crystal & system & method & remark & ¹⁷O quadrupolar coupling constant C_Q [MHz] \\
\hline
amorphous InGaZnO$_4$ & O atom (bonded to 1 Ga and 2 Zn; to 2 Ga and 1 Zn without the defect; 3.43 Å from the defect) at interstitial H (charge -1; as a hydroxyl; nearest metals Ga at 2.5 Å, In at 2.7 Å, In at 2.9 Å, In at 2.9 Å and Zn at 3.0 Å) & HSE06 on r2SCAN geometries & such values missed their lab check; a learned potential made the glass; it may ionize in a larger cell; metals trap two of the electrons, and in HSE06 such forms are almost never as stable as charge +1; includes a lasting rearrangement of the glass & 5.71 \\